DFT results

compound	symmetry	system	experiment	method	remark	result
NpI3	P63/m	-	NpI3 (Cmcm): formation enthalpy = -1.3277 eV/atom (single crystal, 298 K)	SevenNet-0+D3(BJ) (machine-learned potential)	-	formation energy per atom -0.96 eV per atom
Ga3Al5As3Sb5	R3m, no. 160	-	-	r2SCAN meta-GGA	-	bulk modulus B 60 GPa
LiScHf2O6	R3, no. 146	at the lattice parameters of LiScPb2O6	-	DFT (PBEsol)	-	elastic stiffness coefficient c33 171.6 GPa; elastic stiffness coefficient c44 76.91 GPa; Poisson's ratio (Voigt–Reuss–Hill average) 0.206; v_L (polycrystal) 5.534 km s⁻¹; transverse acoustic velocity v_T in polycrystalline form 3.366 km s⁻¹; Debye temperature Θ_D from the average sound velocity 476.3 K
MgHf2Ni4Al	P-3m1, no. 164	-	-	MACE-MPA-0 (machine-learned potential)	-	mean atomic volume 14.9 Å3/atom
SnGeSi10	P3m1, no. 156	-	-	sX-LDA	doubtful: the gap is so narrow that the bands may be crossed or inverted	theoretical E_g 0.13 eV
Ta2Ru	C2/m, no. 12	-	-	DFT (PBEsol)	-	N(E) within ~0.2 eV of E_F 0.701 states/eV per atom
C14H8Se2	P21/c, no. 14	-	-	HSE06+D3(BJ)	doubtful	m_h* (harmonic average over directions) 3.226 m_0
Cd5HgS3Te3	Cm, no. 8	-	-	Stillinger-Weber (force field)	-	bulk modulus B 50 GPa
Ga2Al2BAs5	R3m, no. 160	-2.4% uniaxial deformation along [0001]	-	r2SCAN meta-GGA	-	mean atomic volume 20.8 Å3/atom
In6MoO12	R-3, no. 148	-	-	DFT (PBEsol)	-	formation energy per atom -1.73 eV per atom
Sc5C3N	P63mc, no. 186	-	-	BEEF-vdW	-	formation energy per atom -0.68 eV per atom
niobium diphosphide	C2/m, no. 12	-	-	r2SCAN meta-GGA	-	minimum first-shell distance around P 2.199 Å; longest P–X distance (X = first-shell neighbor) 2.897 Å
Sr2CoH5	I4mm, no. 107	-	-	PBEsol+DMFT	-	largest local d moment surviving at long times in the paramagnet 0.129 μ_B; largest unscreened (instantaneous) d-shell local moment 1.222 μ_B
C15H15N3O2	P-1, no. 2	at a pressure of 3 GPa	-	PBEsol+D3(BJ)	-	electron effective mass 2.07 m_0
TaVAu4Ni2	C222, no. 21	at the lattice parameters of TaVPt4Ni2	-	PBEsol+DMFT	-	largest local d moment surviving at long times in the paramagnet 2.224 μ_B; largest unscreened (instantaneous) d-shell local moment 2.744 μ_B
Ga2Al2PSb3	C2	on the lattice of Ga2Al2AsSb3	-	HSE06 hybrid DFT	-	theoretical minimum direct band gap 1.368 eV